[MACE-MPA-0 (machine-learned potential)] PdAuCuSn2 in P3m1: heat of formation = -0.21 eV/atom
[DFT-HSE06] LiSO3F in C2/m, sheet, 1 layer (remark: doubtful: it includes the strain energy of another functional's geometry): heat of formation = -1.94 eV/atom
[DFT (LDA)] monoclinic Hf₂ZrSnS₈ in No. 12, 2D sheet, 1-layer slab (remark: doubtful: it includes the strain energy of another functional's geometry): heat of formation = -1.40 eV/atom
[r2SCAN+SOC] tetragonal BaMgAgGe₂ in No. 119 (remark: doubtful: it includes the strain energy of another functional's geometry): heat of formation = -0.48 eV/atom
[PET-OMat-S+D3(BJ) (machine-learned potential)] Ba4As2Se in Fd-3m: heat of formation = -1.25 eV/atom
[DFT-PBEsol] Ni4Au2Cu2Ag in Cm: heat of formation = 0.10 eV/atom
[PET-OMat-S+D3(BJ) (machine-learned potential)] monoclinic W₂Mo₃S₉Se in No. 8, 2D sheet, 1-layer slab: heat of formation = -0.86 eV/atom
[OFR2] tetragonal TaRh₂Zn in No. 139 (remark: doubtful: it includes the strain energy of another functional's geometry): heat of formation = -0.59 eV/atom
[r2SCAN+rVV10] orthorhombic La₄PtCu₃ in No. 25: heat of formation = -0.41 eV/atom
[DFT (LDA)] rhombohedral YBiO₃ in No. 148 (remark: doubtful: it includes the strain energy of another functional's geometry): heat of formation = -2.66 eV/atom
[MS0] hexagonal KAuTe in No. 194 (remark: doubtful: it includes the strain energy of another functional's geometry): heat of formation = -0.76 eV/atom
[r2SCAN+D3(BJ)-ATM] tetragonal Nb₂Te in No. 129, 2D sheet, 1-layer slab: heat of formation = -0.29 eV/atom
[DFT-PBEsol] monoclinic Rh₄AlGa₃Ge₂ in No. 8: heat of formation = -0.57 eV/atom
[SCAN+rVV10] tetragonal Nb₅Se₄ in No. 87 (remark: doubtful: it includes the strain energy of another functional's geometry): heat of formation = -0.77 eV/atom
[revTPSS] W2SeTe3 in P21/m (remark: doubtful: it includes the strain energy of another functional's geometry): heat of formation = -0.21 eV/atom
[rVV10] monoclinic ordered MoSe₀.₅Te₁.₅ in No. 8, 2D sheet, 1-layer slab: heat of formation = -0.17 eV/atom